First-principles data

Al2 Hf2 O7 (C2/m, monoclinic) by r2SCAN → volume 12.3 Å³ per atom
Au7 Cu2 In2 (Immm, orthorhombic), biaxial ε_∥ = +1.5%, (001) plane by PET-OMAD-S (machine-learned potential) → volume 17.5 Å³ per atom
Hf2 P2 Pd1 Ru1 (P-4m2, tetragonal) by PBEsol → volume 17.3 Å³ per atom
Ir1 Mg1 Sc2 (P4/mmm, tetragonal), biaxial ε_∥ = +1%, (110) plane by r2SCAN → volume 20.7 Å³ per atom
Cr1 Mo1 Pt6 (P-6m2, hexagonal) by r2SCAN → volume 15.1 Å³ per atom
MgBi2O4 (C2/m), at 6 GPa by r2SCAN0+SOC → volume 13.2 Å³ per atom
Ga2 Ni1 Rh3 (P-3m1, trigonal) by PBEsol → volume 13.0 Å³ per atom
Hf6Ga2C (P4/mmm) by MACE-MPA-0 (machine-learned potential) → volume 18.6 Å³ per atom
Rh1 Ti4 Zn1 (P4/nmm, tetragonal), under an applied pressure of 8 GPa by r2SCAN → volume 14.9 Å³ per atom
Zr2V4TaMoGe4 (I4mm) by r2SCAN → volume 15.8 Å³ per atom
Co9 Ga2 Zn1 (P4/mmm, tetragonal), under an applied pressure of 12 GPa by PET-OMat-S (machine-learned potential) → volume 10.9 Å³ per atom
C2 Ga2 Nb1 Zr3 (P-3m1, trigonal), ordered, space group P-3m1, 0% unlike pairs by r2SCAN → volume 16.3 Å³ per atom
C4 Cl3 Co1 Ge1 O4 (R3, rhombohedral), under an applied pressure of 0.5 GPa by SevenNet-l3i5+D3(BJ) (machine-learned potential) → volume 18.1 Å³ per atom
La1 N2 O1 Ta1 (Fmmm, orthorhombic), biaxial ε_∥ = +1.5%, (100) plane by PET-OMAD-S (machine-learned potential) → volume 13.3 Å³ per atom
As3 Si1 Zn2 (Cm, monoclinic) by r2SCAN → volume 21.5 Å³ per atom
Na2ScBiSe2S2 (P2/m), +0.5% biaxial strain in the (001) plane by SevenNet-0+D3(BJ) (machine-learned potential) → volume 22.9 Å³ per atom